Calculated properties

| Crystal | Case | Functional | Remark | Result |
|---|---|---|---|---|
| the gas-phase oxidative addition RhH(PF3)3 + H2 → RhH3(PF3)3 | - | PBE0-D3(BJ) on a saddle from the learned potential OrbMol-v2 | not checked against measurements; DFT didn't confirm this saddle | transition-state electronic energy relative to the separated reactants (singlet path, step 1 of 2) -9.2 kJ/mol |
| gas-phase oxidative addition IrCp + CH4 → IrH(CH3)Cp | - | r2SCAN-D4 on a saddle from the learned potential OrbMol-v2 | not checked against measurements; DFT didn't confirm this saddle; strong spin-orbit coupling is left out | transition-state electronic energy relative to the separated reactants (singlet path, step 1 of 2) 27.3 kJ/mol; transition-state electronic energy relative to the separated reactants (triplet path, step 1 of 2) 7.1 kJ/mol |
| gas-phase insertion reaction of SiCl$_2$ with MoBr$_4$ giving Mo(SiBrCl$_2$)Br$_3$ | - | r2SCAN-D4 on a saddle from the learned potential OrbMol-v2 | not checked against measurements; DFT didn't confirm this saddle | transition-state electronic energy relative to the separated reactants (triplet path, step 2 of 2) -98.3 kJ/mol |
| gas-phase Rh(hfac)(CO)$_2$ + N$_2$H$_4$ ⟶ Rh(NH$_2$NH)(CO)$_2$ + Hhfac | Hhfac: hexafluoroacetylacetone (enol), hfac: hexafluoroacetylacetonate | PBE0-D3(BJ) on a saddle from the learned potential OrbMol-v2 | not checked against measurements; DFT didn't confirm this saddle | transition-state electronic energy relative to the separated reactants (singlet path, step 2 of 2) 11.8 kJ/mol |
| vapor-phase SiH2 insertion into a bond of RuCl4 producing Ru(SiH2Cl)Cl3 | - | r2SCAN-D4 on a saddle from the learned potential OrbMol-v2 | not checked against measurements; DFT didn't confirm this saddle; a ground state's spin is unsure | transition-state electronic energy relative to the separated reactants (singlet path, step 1 of 2) -58.0 kJ/mol; transition-state electronic energy relative to the separated reactants (singlet path, step 2 of 2) -318.4 kJ/mol |
| gas-phase ligand exchange Pt(CH3)3Cp + Si2H6 → PtH(CH3)2Cp + CH3SiH2SiH3 | - | r2SCAN-D4 on a saddle from the learned potential OrbMol-v2 | not checked against measurements; DFT didn't confirm this saddle | transition-state electronic energy relative to the separated reactants (singlet path) 137.1 kJ/mol |
| the gas-phase ligand exchange Co(CH2CHCH2)(CO)3 + BCl3 → CoCl(CO)3 + BCl2CH2CHCH2 | - | PBE0-D3(BJ) on a saddle from the learned potential OrbMol-v2 | not checked against measurements; DFT didn't confirm this saddle | transition-state electronic energy relative to the separated reactants (triplet path) 93.0 kJ/mol |
| bimolecular gas-phase exchange RuHF$_4$ + BH$_3$ → RuH$_2$F$_3$ + BH$_2$F | - | PW6B95-D3(BJ) on a saddle from the learned potential OrbMol-v2 | not checked against measurements; DFT didn't confirm this saddle | transition-state electronic energy relative to the separated reactants (doublet path, step 2 of 2) -50.4 kJ/mol |
| bimolecular oxidative-addition reaction between RuCl4(g) and N2H4(g) producing Ru(NH2)2Cl4(g) | - | r2SCAN-D4 on a saddle from the learned potential OrbMol-v2 | not checked against measurements; DFT didn't confirm this saddle; a ground state's spin is unsure | transition-state electronic energy relative to the separated reactants (singlet path, step 2 of 2) 32.6 kJ/mol |
| gas-phase conversion of RhH(CO)$_4$ to RhBr(CO)$_4$ via protonolysis by HBr with release of H$_2$ | - | PW6B95-D3(BJ) on a saddle from the learned potential OrbMol-v2 | not checked against measurements; DFT didn't confirm this saddle | transition-state electronic energy relative to the separated reactants (singlet path) 117.0 kJ/mol |
| gas-phase oxidative addition Rh(C2H4)Cp + Cl2 → Rh(C2H4)CpCl2 | - | PW6B95-D3(BJ) on a saddle from the learned potential OrbMol-v2 | not checked against measurements; DFT didn't confirm this saddle | transition-state electronic energy relative to the separated reactants (singlet path) -144.7 kJ/mol |
| bimolecular gas-phase exchange MoO$_2$(C$_2$H$_5$)Br + Zn(C$_2$H$_5$)$_2$ → MoO$_2$(C$_2$H$_5$)$_2$ + Zn(C$_2$H$_5$)Br | - | PW6B95-D3(BJ) on a saddle from the learned potential OrbMol-v2 | not checked against measurements; DFT didn't confirm this saddle | transition-state electronic energy relative to the separated reactants (singlet path) -33.8 kJ/mol |
| gas-phase abstraction pathway from GeH$_4$ + Br to GeH$_3$ + HBr | - | PBE0-D3(BJ) on a saddle from the learned potential OrbMol-v2 | not checked against measurements; DFT didn't confirm this saddle | transition-state electronic energy relative to the separated reactants (doublet path) -37.4 kJ/mol |
| gas-phase conversion of RuH$_2$Cl$_2$ to RuH$_3$Cl via protonolysis by H$_2$ with release of HCl | - | PBE0-D3(BJ) on a saddle from the learned potential OrbMol-v2 | not checked against measurements; DFT didn't confirm this saddle | transition-state electronic energy relative to the separated reactants (triplet path) 174.3 kJ/mol |
| gas-phase oxidative addition of PH$_3$ to Pt(CH$_3$)$_2$ to form PtH(CH$_3$)$_2$(PH$_2$) | - | PBE0-D3(BJ) on a saddle from the learned potential OrbMol-v2 | not checked against measurements; DFT didn't confirm this saddle; strong spin-orbit coupling is left out | transition-state electronic energy relative to the separated reactants (singlet path, step 2 of 2) -21.1 kJ/mol |
| gas-phase ligand exchange Ir(Me-amd)(CO)2 + Al(CH3)3 → Ir(CH3)(CO)2 + Al(Me-amd)(CH3)2 | Me-amd: N,N'-dimethylacetamidinate | ωB97M-V on a saddle from the learned potential OrbMol-v2 | not checked against measurements; DFT didn't confirm this saddle | transition-state electronic energy relative to the separated reactants (singlet path, step 2 of 2) -145.5 kJ/mol |
| bimolecular gas-phase exchange Ta(CH$_3$)$_3$Cl$_2$ + Zn(C$_2$H$_5$)$_2$ → Ta(C$_2$H$_5$)(CH$_3$)$_3$Cl + Zn(C$_2$H$_5$)Cl | - | PBE0-D3(BJ) on a saddle from the learned potential OrbMol-v2 | not checked against measurements; DFT didn't confirm this saddle | transition-state electronic energy relative to the separated reactants (singlet path) 18.9 kJ/mol |